Sr<sub>2</sub>VReO<sub>6</sub> [Fm-3m]
functional: DFT (PBEsol)
remark: without LO-TO splitting
maximum zone-center phonon frequency (no LO-TO splitting): 734 cm^-1

SrPbTi<sub>2</sub>O<sub>6</sub> [I4mm]
functional: MACE-MPA-0 (machine-learned potential)
remark: without LO-TO splitting
maximum zone-center phonon frequency (no LO-TO splitting): 793 cm^-1

ZnHgS<sub>2</sub> [P-4m2], uniaxial ε_[100] = +1.5%, ε<sub>⊥</sub> = 0
functional: Stillinger-Weber (force field)
remark: without LO-TO splitting
maximum zone-center phonon frequency (no LO-TO splitting): 433 cm^-1

Co<sub>2</sub>PdSi<sub>6</sub> [I4/mmm]
functional: DFT (PBE)
remark: without LO-TO splitting
maximum zone-center phonon frequency (no LO-TO splitting): 394 cm^-1

Ca<sub>2</sub>CuO<sub>2</sub>Br<sub>2</sub>, two-dimensional structure
functional: DFT (r2SCAN)
remark: without LO-TO splitting
maximum zone-center phonon frequency (no LO-TO splitting): 622 cm^-1

NaAuO [Cmme]
functional: DFT (PBEsol)
remark: without LO-TO splitting
maximum zone-center phonon frequency (no LO-TO splitting): 639 cm^-1

Ag<sub>3</sub>Bi [Pm-3m]
functional: DFT (PBE)
remark: without LO-TO splitting
maximum zone-center phonon frequency (no LO-TO splitting): 116 cm^-1

Li2AuSn [F-43m]
functional: PET-OMat-S (machine-learned potential)
remark: without LO-TO splitting
maximum zone-center phonon frequency (no LO-TO splitting): 325 cm^-1

SnGeO<sub>4</sub> [Cmmm], at 5 gigapascals
functional: SevenNet-l3i5 (machine-learned potential)
remark: without LO-TO splitting
maximum zone-center phonon frequency (no LO-TO splitting): 781 cm^-1

Li2PtPdZn4 [R-3m]
functional: DFT (PBEsol)
remark: without LO-TO splitting
maximum zone-center phonon frequency (no LO-TO splitting): 417 cm^-1

Nb<sub>3</sub>VC<sub>2</sub> [P3m1], shear strain of +3% between the [1-100] and [11-20] directions
functional: DFT (PBE)
remark: without LO-TO splitting
maximum zone-center phonon frequency (no LO-TO splitting): 654 cm^-1

Sc<sub>3</sub>PO<sub>7</sub> [R3m]
functional: MACE-MPA-0 (machine-learned potential)
remark: without LO-TO splitting
maximum zone-center phonon frequency (no LO-TO splitting): 976 cm^-1

TaReTe4 [P-6m2]
functional: optB88-vdW
remark: without LO-TO splitting
maximum zone-center phonon frequency (no LO-TO splitting): 208 cm^-1

SrAuSi<sub>3</sub> [I4mm], +2.25% biaxial strain parallel to (001), zero out-of-plane strain
functional: DFT (PBEsol)
remark: without LO-TO splitting
maximum zone-center phonon frequency (no LO-TO splitting): 339 cm^-1

GeS (germanium monosulfide) [R3m]
functional: DFT (r2SCAN)
remark: doubtful: it relaxed to a cell whose proportions differ from the given one's by over 8%; without LO-TO splitting
maximum zone-center phonon frequency (no LO-TO splitting): 269 cm^-1

Ta2NbVO10 [Pm]
functional: PET-OMat-S (machine-learned potential)
remark: without LO-TO splitting
maximum zone-center phonon frequency (no LO-TO splitting): 972 cm^-1

SnO<sub>2</sub> (tin dioxide) [P4<sub>2</sub>/nmc], at 2 gigapascals
functional: DFT (PBE)
remark: without LO-TO splitting
maximum zone-center phonon frequency (no LO-TO splitting): 698 cm^-1
experiment: SnO2 (rutile, P42/mnm) at ambient pressure: highest zone-centre phonon = 777 cm⁻¹ (single crystal, B2g mode)

Hg4SeTe3 [P-43m]
functional: SevenNet-0+D3(BJ) (machine-learned potential)
remark: without LO-TO splitting
maximum zone-center phonon frequency (no LO-TO splitting): 143 cm^-1

SrCo2 [Fd-3m]
functional: DFT (r2SCAN)
remark: without LO-TO splitting
maximum zone-center phonon frequency (no LO-TO splitting): 195 cm^-1

Zr<sub>2</sub>CTe [P6<sub>3</sub>/mmc]
functional: DFT (PBEsol)
remark: without LO-TO splitting
maximum zone-center phonon frequency (no LO-TO splitting): 531 cm^-1

ZrTiN<sub>2</sub>Br<sub>2</sub> [Pmm2], constrained to the ZrTiN<sub>2</sub>Cl<sub>2</sub> lattice
functional: PBE+D3(BJ)
remark: without LO-TO splitting
maximum zone-center phonon frequency (no LO-TO splitting): 690 cm^-1

BeCo<sub>3</sub>O<sub>4</sub> [I-42m]
functional: PET-OMat-S (machine-learned potential)
remark: not the ground state; without LO-TO splitting
maximum zone-center phonon frequency (no LO-TO splitting): 646 cm^-1

Cu<sub>2</sub>Al<sub>3</sub> [P-3m1], (0001) in-plane biaxial strain of -0.8%
functional: DFT (PBE)
remark: without LO-TO splitting
maximum zone-center phonon frequency (no LO-TO splitting): 339 cm^-1

TaSbS<sub>5</sub> [I4mm]
functional: SevenNet-l3i5 (machine-learned potential)
remark: without LO-TO splitting
maximum zone-center phonon frequency (no LO-TO splitting): 499 cm^-1